First-principles data

Compound & Space group & System & Functional & Remark & Result & measured \\
\hline
calcium indium germanide (CaInGe) & #156 & - & PBEsol & without LO-TO splitting & highest zone-center phonon frequency 201 cm⁻¹ & - \\
magnesium cadmium zinc selenide (MgCdZnSe$_3$) & #186 & - & r2SCAN+rVV10 & - & hole mass (harmonic mean over directions) 0.507 m_e & - \\
TlPN2 & Fd-3m & - & HSE06 & doubtful & formation energy -0.1 eV per atom & - \\
Ti$_4$S$_3$O$_3$ & #5 & - & PBEsol & - & volume 14 Å³ per atom & - \\
lead oxide (PbO) & #136 & - & HSE06 & - & theoretical band gap 0.6 eV & PbO (phase not stated): band gap = 1.9 eV (298 K) \\
CuAg & P4/nmm & - & rev-vdW-DF2 & doubtful & mean Fermi velocity 10.84 10⁵ m/s & - \\
hafnium zirconium oxide (Hf$_3$ZrO$_8$) & #12 & - & GAM & - & lowest optical phonon at the zone centre (negative if imaginary) 80.64 cm⁻¹ & - \\
MgZn$_4$S$_2$Se$_3$ & #160 & - & MACE-MPA-0 (machine-learned potential) & - & bulk modulus 59 GPa & - \\
barium calcium bismuth bromide (BaCaBiBr) & #166 & - & TPSS & - & hole mass (harmonic mean over directions) 1.420 m_e & - \\
intermetallic MgHfAg$_4$ & #65 & at a pressure of 6 GPa & SevenNet-l3i5 (machine-learned potential) & - & lowest optical phonon at the zone centre (negative if imaginary) -33.06 cm⁻¹ & - \\
intermetallic MgHfZn$_2$ & #225 & - & PBEsol & - & elastic Debye temperature 326.8 K & - \\
intermetallic Ba$_4$ZnCd & #65 & -4.5% (001) biaxial strain & HSE06 & - & lowest optical phonon at the zone centre (negative if imaginary) 15.15 cm⁻¹ & - \\